Q: What does r2SCAN with HSE06 band edges give for Ga$_{\mathrm{In}}$ in ordered In$_{1.5}$Ga$_{0.5}$O$_3$ (space group R$\bar{3}$, rhombohedral)?
A: The emission width at 300 K (electron capture at charge +1) is 0.61 eV.

Task: estimate the r2SCAN with HSE06 band edges result for Se on S's site in Ag2Ga2Se3S (space group C2) (in the growth that favours it most).
Answer: formation energy with Fermi level at valence band top (charge 0) -0.03 eV

Task: estimate the DD-RSH-CAM result for Dy on Cu's site in Rb2CuTaSe4 (space group Fddd) (remark: 4f levels left out).
Answer: transition level above valence band (+2/+1) 0.76 eV, transition level below conduction band (+2/+1) 3.07 eV, transition level above valence band (+1/0) 1.62 eV, transition level below conduction band (+1/0) 2.21 eV, transition level above valence band (0/-1) 3.16 eV and transition level below conduction band (0/-1) 0.67 eV

Task: estimate the r2SCAN with HSE06 band edges result for Al$_{\mathrm{Zn}}$ in Li$_3$Zn$_2$SbO$_6$ (space group C2/m, monoclinic) (growth conditions most conducive to defect formation) (remark: further charges may be stable).
Answer: formation energy with Fermi level in mid gap -0.04 eV